Computed values

[HSE06@PBE] indium monoselenide (InSe), 2D form, two monolayers stacked with a 180° twist, selenium over hollow sites: computed min. direct gap = 1.625 eV
[PBE+D3(BJ)] tin(IV) sulfide (SnS2), 2D form, bilayer, parallel stacking, S over S: computed min. direct gap = 1.706 eV
[LDA] tungsten disulphide (WS2), 2D form, 180°-twisted bilayer, S-on-W stacking: computed min. direct gap = 1.943 eV